formula; space group; case; theory; remark; result
CHCHCHC(ads) on TiN(100) with N/Ti termination; -; -; optB88-vdW//rev-vdW-DF2; the same calculation in rev-vdW-DF2 missed its lab check; formation energy relative to CH₄(g) and H₂(g) 6.01 eV
additional O atom in a-W₄N; -; in one cell, at the highest saddle of the easiest endless path, with nearby atoms W 2.00, W 2.00, W 2.10, W 2.11 Å away, without zero-point energy; RPBE on rescaled r2SCAN geometries; "not checked against measurements; the glass itself settled at a site, which makes this unsure; a most stable site has a host atom moved to another place, and a lower one may have been missed; for H in metallic glasses such barriers are mostly above the measured ones; a learned potential made the glass"; E_a,diff 2.06 eV
ZnGaInO₄; P2/m, monoclinic; Si on the Ga site complexed with the O self-interstitial, Ga and Zn ordered in rows, charge 0, spin 1/2, about C1 symmetry, nucleus: O with 1 Si at 1.70 Å and 1 Zn at 1.93 Å, part of the defect and with the most spin; PBEsol on HSE06 geometries; this charge is never the stable one; "isotropic ¹⁷O hyperfine constant A_iso -35.2 MHz; b(¹⁷O) in A∥ = a + 2b -75.3 MHz; ¹⁷O quadrupole coupling constant -6.48 MHz; spin density integrated over the atom's Voronoi cell 0.459 electrons"
amidine formation on Ir(111) via Me-amd(ad) + N₂H₄(ad) → HMe-amd(ad) + NH₂NH(ad); -; HMe-amd: N,N'-dimethylacetamidine, Me-amd: N,N'-dimethylacetamidinate; RPBE//rev-vdW-DF2; not checked against measurements; Δ_rE for separately adsorbed species 0.21 eV
Cl adsorbed on clean Ru(0001), coverage 7.9 nm⁻²; -; reaction HCl(g) → Cl(surface) + 1/2 H2(g), 0.76 nm^2 surface supercell; r2SCAN+rVV10; this method missed its lab check; mean ΔE_rxn from zero up to this coverage -1.52 eV
ZnEt2 adsorbed on bare monoclinic HfO2(-111); -; intact molecule, surface coverage 0.76 nm^-2; rev-vdW-DF2//r2SCAN+rVV10; not checked against measurements; electronic adsorption energy ΔE_ads, exothermic negative -1.08 eV
periclase (MgO); -; vanadium on the Mg site, defect conc. 1E20/cm³, zero charge, 3 unpaired e⁻; r2SCAN + T-matrix and Boltzmann transport; "this method missed its lab check; leaves out scattering by the defect's spin or reorientation"; "mean phonon relaxation rate due to defect scattering at 2 THz 0.19 ns⁻¹; mean phonon relaxation rate due to defect scattering at 3 THz 0.87 ns⁻¹; mean phonon relaxation rate due to defect scattering at 4 THz 2.6 ns⁻¹; mean phonon relaxation rate due to defect scattering at 6 THz 14 ns⁻¹; mean phonon relaxation rate due to defect scattering at 8 THz 43 ns⁻¹; mean phonon relaxation rate due to defect scattering at 12 THz 48 ns⁻¹"
the gas-phase dissociative ionization e⁻ + HfCpCl3 → HfCl3 + Cp⁺ + 2 e⁻; -; -; r2SCAN-D4//ωB97X-D3(BJ); not checked against measurements; reaction threshold energy from thermochemistry at 0 K 12.50 eV